First-principles data

Crystal; System; Theory; Remark; Result
porous low-k organosilicate glass (SiCOH) with two methyl groups per three Si atoms (simulated as Si27C18O45H54); reaction Si-O + H2 → Si-H + H-O of one molecule with one Si-O bond, at one 1.64 Å bond picked for a low transition state and for a low product, with the attacked Si bonded to 3 O and 1 C, and the leaving O to 2 Si at an angle of 128° to the bond, in the product; r²SCAN+rVV10; the glass is a bond-switching model; "attacked-Si Bader charge 3.02 e; QTAIM charge of the leaving O atom -1.48 e; q_Bader(attacking H of the molecule) -0.66 e; net atomic charge of the transferred H from Bader analysis 0.67 e"
hydrogenated amorphous SiCN with 39 atomic percent hydrogen (simulated as Si36N22C28H54); reaction Si-CH3 + HCl → Si-Cl + CH4 of one molecule with one Si-CH3 bond, at one 1.87 Å bond picked for a low transition state and for a low product, with the attacked Si bonded to 2 N and 2 C, and the leaving C to 3 H and 1 Si at angles of 110°, 111° and 113° to the bond, with the molecule beside it, before it reacts; r²SCAN+rVV10; the glass is a bond-switching model; "attacked-Si Bader charge 2.94 e; QTAIM charge of the leaving C atom -0.77 e; Bader charge of the chlorine from the molecule -0.36 e; net atomic charge of the transferred H from Bader analysis 0.33 e"